Within LAK on r²SCAN geometries, MgZnO2 (Pmc21) with F on 1.56% of the O sites (6.6×10²⁰ cm⁻³) (ordered alloy, periodic array of neutral dopants, site beside 2 Mg and 2 Zn, at the undoped r2SCAN lattice, site symmetry m, no spin-orbit coupling) (remark: not checked against measurements; another form is close in energy, and other methods may prefer it) is found to have a dopant scattering potential for electrons (rms matrix element times cell volume, between states 0.56 Å⁻¹ apart and 0.78 eV from the band edge) of 110 eV Å³.
Within r²SCAN, F-43m CdTe containing 9.0×10²⁰ cm⁻³ of Cl_Te defects (6.25% of Te sites) (neutral dopants in a periodic supercell, lattice constants fixed at the undoped r2SCAN+rVV10 values, without SOC) (remark: not checked against measurements) is found to have a dopant scattering potential for electrons (rms matrix element times cell volume, between states 0.96 Å⁻¹ apart and 1.06 eV from the band edge) of 100 eV Å³.
heavily silicon-doped BP (F-43m, 1.3×10²¹ dopant atoms/cm³ on 3.12% of the boron sites) (periodically doped with neutral impurities, r2SCAN cell parameters from before doping, excluding SOC) was studied in r²SCAN (remark: not checked against measurements), where its dopant scattering potential for electrons (rms matrix element times cell volume, between states 0.69 Å⁻¹ apart and 0.04 eV from the band edge) equals 8 eV Å³.
Within HSE06 on r²SCAN geometries, Si₃Ge:Te (P-4m2, [Te] = 3.8×10²⁰ cm⁻³, 3.12% of Ge sites) (neutral dopants arranged periodically in an ordered alloy, fixed undoped r2SCAN cell, without spin-orbit interaction) (remark: not checked against measurements) is found to have a dopant scattering potential for electrons (rms matrix element times cell volume, between states 0.57 Å⁻¹ apart and 0.21 eV from the band edge) of 83 eV Å³.
anatase TiO₂ (I41/amd) doped with H on 1.56% of the O sites (9.1×10²⁰ cm⁻³) (periodically doped with neutral impurities, r2SCAN cell parameters from before doping, excluding SOC) was studied in LAK on r²SCAN geometries (remark: not checked against measurements), where its dopant scattering potential for electrons (rms matrix element times cell volume, between states 0.66 Å⁻¹ apart and 0.12 eV from the band edge) equals 9 eV Å³.
InGaZnO₄ (R3m) doped with titanium to 4.9×10²⁰ atoms/cm³ (4% of the zinc sites) (Ga and Zn on separate crystal planes, periodically arranged neutral dopants, cell fixed to the undoped r2SCAN one, spin-orbit interaction omitted) was studied in LAK on r²SCAN geometries (remark: not checked against measurements), where its dopant scattering potential for electrons (rms matrix element times cell volume, between states 0.50 Å⁻¹ apart and 0.80 eV from the band edge) equals 38 eV Å³.
ZnO (space group P6_3mc) doped with 5.9×10²⁰ cm⁻³ of As replacing 1.39% of the Zn atoms (periodic charge-neutral dopants, lattice of the undoped crystal from r2SCAN, site point group m, no spin-orbit coupling) was studied in TASK on r²SCAN geometries (remark: not checked against measurements; another form is close in energy, and other methods may prefer it), where its dopant scattering potential for electrons (rms matrix element times cell volume, between states 0.40 Å⁻¹ apart and 0.54 eV from the band edge) equals 140 eV Å³.
Within LAK on r²SCAN+rVV10 geometries, 2H-WSe₂:Te (P63/mmc, 6.25% Se-site substitution, [Te] = 2.0×10²¹ cm⁻³) (layered bulk crystal, periodic neutral dopants, pristine r2SCAN+rVV10 cell, no SOC) (remark: not checked against measurements) is found to have a dopant scattering potential for electrons (rms matrix element times cell volume, between states 1.10 Å⁻¹ apart and 0.03 eV from the band edge) of 11 eV Å³.